Calculated properties

## tetragonal CaAgBi₂ (space group P4/mmm, no. 123)
r2SCAN+rVV10 results
plasma frequency: 7.31 eV
rms Fermi velocity: 11.9 ×10⁵ m/s
resistivity times mean free path: 11.7 ×10⁻¹⁶ Ω m²
lowest plasma frequency: 5.28 eV
highest plasma frequency: 8.14 eV
resistivity times mean free path along best axis: 10.1 ×10⁻¹⁶ Ω m²

## Re2O3(PO4)2 (space group Pnma)
r2SCAN shifted to the HSE06 gap results
computed onset above band gap: 0.07 eV
onset of direct absorption at 10 per μm: 2.17 eV
efficiency of an ideal solar cell 0.5 μm thick by direct absorption: 20.3 %

## rhombohedral LaTiO₃ (space group R3̄c, no. 167)
r2SCAN+U results
mean spins with what they induce (Ti): 1 μB

## Co3Rh (space group Pmmn)
HSE06 results
computed band gap: 0.00 eV